The C–C complex (C_i–C_i) in 4H-silicon carbide (space group P6_3mc, No. 186) (4H polytype, charge +1, spin 1/2, about Cs symmetry, nucleus: Si with 4 C at 1.81 to 1.86 Å, 2.68 Å from the atom with the most spin) was studied in DD-PBE0 on HSE06 geometries (remark: the isotropic part lacks core polarization), where its isotropic hyperfine interaction with the ²⁹Si nucleus equals -37.6 MHz and its anisotropic ²⁹Si hyperfine constant b (A∥ = a + 2b) equals -18.6 MHz.
Within PBEsol on HSE06 geometries, vanadium (V, which isn't a vacancy) on Si's site in alpha-quartz SiO2 (space group P3221) (charge 0, spin 1/2, about C2 symmetry, nucleus: Si with 4 O at 1.61 to 1.62 Å, 3.18 Å from the atom with the most spin, mean of 2 alike) (remark: the isotropic part lacks core polarization) is found to have an isotropic hyperfine interaction with the ²⁹Si nucleus of -5.03 MHz and an anisotropic ²⁹Si hyperfine constant b (A∥ = a + 2b) of -0.96 MHz.
The Al–vacancy pair (VSi–AlSi) in diamond cubic silicon (space group Fd-3m, No. 227) (charge -2, spin 1/2, about C2h symmetry, nucleus: Si with 4 Si at 2.36 to 2.39 Å, 4.02 Å from the atom with the most spin, mean of 4 alike) was studied in PBEsol on HSE06 geometries (remark: the isotropic part lacks core polarization), where its isotropic hyperfine interaction with the ²⁹Si nucleus equals -5.13 MHz and its anisotropic ²⁹Si hyperfine constant b (A∥ = a + 2b) equals -1.12 MHz.
Within DD-PBE0 on HSE06 geometries, a N self-interstitial (N_i) in β-silicon nitride (charge +2, spin 1/2, about Cs symmetry, nucleus: Si with 4 N at 1.67 to 1.74 Å, 1.74 Å from the atom with the most spin) (remark: the isotropic part lacks core polarization) is found to have an isotropic hyperfine interaction with the ²⁹Si nucleus of 5.23 MHz and an anisotropic ²⁹Si hyperfine constant b (A∥ = a + 2b) of -0.86 MHz.